At the r2SCAN+U level, double perovskite Ba2MnReO6 shows a mean Bader charge (Ba) of 1.60 e, a mean Bader charge (Mn) of 1.56 e, a mean Bader charge (Re) of 2.80 e and a mean Bader charge (O) of -1.26 e.
According to r²SCAN, monoclinic RbBiTi2O6 in C2/c, #15 has a mean Bader charge (Rb) of 0.86 e, a mean Bader charge (Bi) of 1.96 e, a mean Bader charge (Ti) of 2.24 e and a mean Bader charge (O) of -1.22 e.
At the r²SCAN level, tetragonal BaZn2Ga2 in I4/mmm, #139 shows an electrons per atom (filled shells, Ga 4p) of 2.8 and a band centre from the Fermi level (filled shells, Ga 4p) of -2.49 eV.
According to r2SCAN+rVV10, NH4N5 in Pcca has a mean Bader charge (N) of -0.34 e and a mean Bader charge (H) of 0.50 e.
At the r²SCAN level, tetragonal La2YAg3 in P4/mmm, #123 shows a plasma frequency of 4.61 eV, a rms Fermi velocity of 5.45 ×10⁵ m/s, a resistivity times mean free path of 13.2 ×10⁻¹⁶ Ω m², a lowest plasma frequency of 3.92 eV, a highest plasma frequency of 4.92 eV and a resistivity times mean free path along best axis of 11.8 ×10⁻¹⁶ Ω m².
At the r2SCAN+rVV10 level, Mn2TeSe3 in P-3m1 shows a resistivity times mean free path along worst axis of 40.6 ×10⁻¹⁶ Ω m² and a spin polarisation of current of 65 %.
According to r2SCAN+rVV10, rhombohedral Y8GeP3Te4 in R-3m, #166 has an interband ε2 (3 eV) of 8.3 and an interband ε2 (5 eV) of 10.
At the r²SCAN level, La11Co4In9 in P2/m shows a volume of 28 Å³/atom.